First-principles data

A-lanthanum oxide, (N_O–N_O) defect complex, charge +4, at a 4-fold site of O, Ci but nearly C2h symmetry, local vibrational mode: the only one, mainly a stretch of N-N | RPBE at r²SCAN's lattice (remark: its lab check passed, but had no case like this) | harm. freq. 2154 cm-1